DFT results

With HSE, we obtain for Y4CSe2S (P2/m) a computed band gap of 0.00 eV.

With r²SCAN, we obtain for Al3PdIr2Y3 (P-62m) a computed band gap of 0.00 eV.

Calculations on Rb3Na2PbF9 (P-3m1) with r²SCAN yield a computed band gap of 2.06 eV.

With HSE, we obtain for SnCrF5 (Immm) a computed band gap of 3.76 eV.

With HSE, we obtain for Bi2Ca6P (P21/c) a computed band gap of 0.00 eV.

With r²SCAN, we obtain for Pt5AlGe (P4/mmm) a computed band gap of 0.00 eV.

Calculations on Cu2AsO5 (Cmcm) with r²SCAN yield a computed band gap of 0.28 eV.

With HSE, we obtain for NbBS (R-3m) a computed band gap of 0.00 eV.

Calculations on RuMnSe2 (P-4m2) with HSE yield a computed band gap of 0.00 eV.

Calculations on ordered Sr2.5Ca2.5Bi3 (Amm2) with HSE yield a computed band gap of 0.00 eV.

Calculations on MoAg6F12 (R-3) with HSE yield a computed band gap of 0.00 eV.

Calculations on Y3ZrO6 (R-3) with HSE yield a computed band gap of 0.45 eV.

With r2SCAN+rVV10, we obtain for GdYMn2Cl2 (P3m1) a computed band gap of 0.00 eV.

With HSE, we obtain for GaK4CsO4 (Pbca) a computed band gap of 3.87 eV.

With GW (G₀W₀@r2SCAN), we obtain for HgAg2SiSeS3 (Cm) a computed band gap of 1.43 eV.

With GW (G₀W₀@r2SCAN), we obtain for Sc4Ba3O9 (R-3) a computed band gap of 5.63 eV.